- Rh (space group Fm-3m), Mo_Rh at the (111) intrinsic stacking fault: RPBE on r²SCAN geometries (remark: not checked against measurements) ΔE_seg (site adjacent to the fault plane, nearest position, negative = segregation favored) -0.145 eV
- TaSi2 (space group P6222), Ta vacancy at the stacking fault on (0001), with a shift of 1/6[2-1-10]: RPBE on r²SCAN geometries (remark: not checked against measurements) ΔE_seg (site adjacent to the fault plane, nearest position, negative = segregation favored) 0.639 eV, segregation energy at the lowest-energy site near the fault (negative = bound) 0.267 eV
- CdTe (space group F-43m), substitutional N solute on the Te site at a coherent (111) twin boundary, a rotation twin, charge -1: HSE06 on r²SCAN geometries (remark: not checked against measurements) dopant segregation energy at the site closest to the fault plane, taken from the side of the polar fault with the lower dopant energy, negative values meaning segregation is favored 0.012 eV, dopant segregation energy at the most favorable site near the fault, taken from the side of the polar fault with the lower dopant energy, negative values meaning segregation is favored 0.009 eV
- GaSb (space group F-43m), substitutional C solute on the Ga site at a coherent (111) twin boundary, a rotation twin, charge +1: PBEsol on r²SCAN geometries (remark: not checked against measurements) dopant segregation energy at the site closest to the fault plane, taken from the side of the polar fault with the lower dopant energy, negative values meaning segregation is favored -0.002 eV, dopant segregation energy at the most favorable site near the fault, taken from the side of the polar fault with the lower dopant energy, negative values meaning segregation is favored -0.029 eV
- W in place of one Si atom 0.6 Å below the Ni-terminated δ-Ni2Si(100) surface, axes b < a < c: RPBE on rescaled rev-vdW-DF2 geometries (remark: the same calculation in rev-vdW-DF2 missed its lab check on pure metals; reference state: metastable, as a structure with a displaced host atom lies lower) segregation energy ΔE_seg referenced to a like site 3.5 Å beneath the surface (negative values favour this site) -0.09 eV
- InP (space group F-43m), P vacancy at the coherent twin boundary on (111), a rotation twin, charge +1: HSE06 on r²SCAN geometries (VASP) (remark: not checked against measurements; uncertain by about 0.005 eV from the potential step across the fault) dopant segregation energy at the site closest to the fault plane, taken from the side of the polar fault with the lower dopant energy, negative values meaning segregation is favored -0.020 eV
- AlN (space group P63mc), substitutional Y on the Al site at the (10-10) IDB*, charge 0: r²SCAN (remark: not checked against measurements) ΔE_seg (site adjacent to the fault plane, nearest position, negative = segregation favored) -0.055 eV
- Pt (space group Fm-3m), Au replacing Pt at the peak of the γ-surface path for a 1/6[11-2] displacement on (111): PBEsol on r²SCAN geometries (remark: not checked against measurements) ΔE_seg (site adjacent to the fault plane, nearest position, negative = segregation favored) -0.065 eV
- Ge (space group Fd-3m), Cr interstitial at the (111) intrinsic stacking fault, charge +1: HSE06 on r²SCAN geometries (VASP) (remark: not checked against measurements) E_seg at the most favorable fault site, negative for attraction to the fault -0.127 eV
- AlAs (space group F-43m), Li interstitial at the (111) intrinsic stacking fault, charge +1: r²SCAN (remark: not checked against measurements) minimum segregation energy over sites in the planar fault, for the side of the polar fault on which the defect has the lower energy, negative if bound to the fault 0.076 eV, dopant segregation energy at the most favorable site near the fault, taken from the side of the polar fault with the lower dopant energy, negative values meaning segregation is favored -0.003 eV
- Ir (space group Fm-3m), C interstitial at the (111) intrinsic stacking fault: PBEsol on r²SCAN geometries (remark: not checked against measurements) E_seg at the most favorable fault site, negative for attraction to the fault 0.158 eV, segregation energy at the lowest-energy site near the fault (negative = bound) 0.013 eV
- RhAl (space group Pm-3m), substitutional Pt on the Al sublattice at an anti-phase boundary on (110), with a shift of 1/2[1-11], after sliding sideways from the ideal structure: PBEsol on r²SCAN geometries (remark: not checked against measurements; the reference site may not be converged) ΔE_seg (site adjacent to the fault plane, nearest position, negative = segregation favored) -0.180 eV
- Al (space group Fm-3m), Ta_Al at the (111) intrinsic stacking fault: r²SCAN (VASP) (remark: not checked against measurements; the reference site may not be converged) ΔE_seg (site adjacent to the fault plane, nearest position, negative = segregation favored) -0.114 eV
- RuAl (space group Pm-3m), Pd on Al's site at the antiphase boundary on (112), with a shift of 1/2[11-1], after sliding sideways from the ideal structure: PBEsol on r²SCAN geometries (remark: not checked against measurements; may be too low, as whole planes slid) ΔE_seg (site adjacent to the fault plane, nearest position, negative = segregation favored) -1.083 eV
- one H atom filling a single Si vacancy 0.6 Å beneath the Co/Si-terminated (100) facet of CoSi, H sits at the side of the vacancy, whose formation is included: rev-vdW-DF2 (remark: this method missed its lab check on pure metals) segregation energy ΔE_seg referenced to a like site 4.4 Å beneath the surface (negative values favour this site) -0.12 eV
- GaP (space group F-43m), Al on Ga's site at the antiphase boundary on (110), after sliding sideways from the ideal structure, charge 0: r²SCAN (VASP) (remark: not checked against measurements) ΔE_seg (site adjacent to the fault plane, nearest position, negative = segregation favored) 0.329 eV, segregation energy at the lowest-energy site near the fault (negative = bound) 0.003 eV